Computed values

## rhombohedral InGaZnO4 (R3m) with Mn substituting for 11.1% of the In (1.4×10²¹ dopants per cm³), Ga/Zn layer-ordered crystal, charge-neutral dopants repeated periodically, cell at the pristine-host r2SCAN lattice, dopant site symmetry m (Cs)
r2SCAN results
remark: not checked against measurements
M_tot per dopant: 4 μ_B

## HfS2 (P-3m1) with Re on 11.1% of the Hf sites (1.7×10²¹ cm⁻³), bulk layered crystal, periodic array of neutral dopants, at the undoped r2SCAN+rVV10 lattice, no spin-orbit coupling
HSE06 on r²SCAN+rVV10 geometries results
remark: not checked against measurements
M_tot per dopant: 3 μ_B
magnetisation projected onto the Re atom: 2.23 μ_B
magnetic moment on the atoms neighboring Re: 0.18 μ_B